Simulation summary

Within r²SCAN, orthorhombic Sc₂InIrO₈ (Cmmm, orthorhombic) is found to have an Ir–O nearest-neighbor distance of 1.89 Å, an In–O nearest-neighbor distance of 2.03 Å and a Sc–O nearest-neighbor distance of 2.03 Å.

Within r²SCAN, MnAu4 (I4/mmm) is found to have a total DOS at the Fermi energy calculated with SOC of 0.34 per eV per atom.

Within r²SCAN, orthorhombic Sc₃ZrTi (Amm2, orthorhombic) is found to have a bulk resistivity times mean free path along the axis where the product is largest of 60.9 ×10⁻¹⁶ Ω m² and a spin polarisation of the current of 25 %.

Within r²SCAN+rVV10, monoclinic CrGeS₃ (P2₁/m, monoclinic) is found to have a largest local spin moment inside an integration sphere of 2.71 μ_B.

Within r²SCAN, monoclinic IrBiAs (P2₁/c, monoclinic) is found to have a bulk modulus K of 131 GPa.

Within r²SCAN, hexagonal Ca₃In (P6₃/mmc, hexagonal) is found to have an orbital-resolved DOS at E_F for Ca 3d (eV⁻¹ per Ca atom) of 0.28, an orbital-resolved DOS at E_F for In 5s (eV⁻¹ per In atom) of 0.004 and an orbital-resolved DOS at E_F for In 5p (eV⁻¹ per In atom) of 0.072.

Within r²SCAN shifted to the HSE06 gap, trigonal Li₂PaF₆ (P3̄1m, trigonal) is found to have an ordinary index n_o at 589 nm (E ⊥ c) of 1.52 and an index of refraction for c-polarized light (589 nm) of 1.53.

Within r²SCAN, IrZn15 (P-6m2) is found to have an average interband ε₂ between 800 and 2500 nm of 55.

Within r²SCAN+rVV10 shifted to the HSE06 gap, SrCaTeSe (R3m) is found to have a calculated offset of the absorption onset above the band gap of 0.85 eV, an E_onset (direct absorption, α = 10/μm) of 3.54 eV, an absorption coefficient at 589 nm from direct transitions of 0.00 per μm and a photovoltaic efficiency limit of a 0.5 μm film from direct optical transitions of 1.7 %.

TaNb9 (P4/mmm) was studied in r²SCAN, where its electron occupation of the 5d subshell per tantalum atom equals 3.9, its mean energy of the filled tantalum 5d states measured from the Fermi level equals -1.66 eV, its electron occupation of the 4d subshell per niobium atom equals 4.2 and its mean energy of the filled niobium 4d states measured from the Fermi level equals -1.64 eV.

Within r²SCAN, cubic HfRhZnAl (F4̄3m, cubic) is found to have a wavelength of the dip in R(λ) of 540 nm and a reflectivity at the dip wavelength of 41 %.

Within r²SCAN, monoclinic Ti₄V₂Al₃C₃ (C2/c, monoclinic) is found to have an unscreened plasma frequency of 2.56 eV, a r.m.s. Fermi speed of 2.71 ×10⁵ m/s, a product of resistivity and mean free path of 22.6 ×10⁻¹⁶ Ω m², a plasma frequency along the direction where it is lowest of 2.38 eV, a highest plasma frequency ω_p in any direction of 2.68 eV and a ρ × λ (best axis) of 22.2 ×10⁻¹⁶ Ω m².